DFT results

Fe5Co4Mn in P4/mmm; DFT-LDA; cell volume per atom: 10.5 A^3/atom
GeHf5N8 in Pm; DFT (PBE); ε_s: 14.9
YScPb in I4/mmm; DFT (PBE) (remark: without LO-TO splitting); highest-frequency Γ mode without LO–TO splitting: 211 cm^-1
Ti4MoAl3 in Cm; EAM (force field) (remark: doubtful); Hill-averaged shear modulus G_H: 25.84 GPa; polycrystalline Young's modulus (Hill): 70.37 GPa; polycrystalline Poisson's ratio ν (Hill average): 0.362; longitudinal acoustic velocity (polycrystalline average): 5.234 km/s; speed of sound (shear waves, polycrystal): 2.435 km/s; elastic Debye temperature θ_D: 314.1 K
MgB2ZrO6 in R-3; DFT (PBEsol); elastic Debye temperature θ_D: 686.0 K
hcp Y in P63/mmc, -1.2% biaxial strain in the (0001) plane; MEAM (force field); lowest optical phonon frequency at Γ (imaginary shown as negative): 96.71 cm^-1
Pb2ScNbO6 in Amm2; DFT (PBE); electron effective mass m*: 0.79 m₀
ordered GeS0.5Se0.5, 2D form, +2% uniaxial strain along the shortest lattice vector; LAK (remark: doubtful); valence band maximum below the vacuum level: 4.37 eV